DFT results

Calculations on the band of the bend of OH bonded to Ru and Si (one mode per cell) at the reacting site after the step O-Ru(C5H5)* + H2O → O-Ru(OH)* + CpH (earlier: RuCp2 binds at O-H and loses Cp as CpH) on α-cristobalite SiO₂(101) surface with 4.9 single silanol groups per nm² (1.6 nm² surface cell) with DFT (PBEsol) (remark: not checked against measurements; the product may have lower forms) yield an out-of-plane IR intensity per cell of 2.9 km/mol.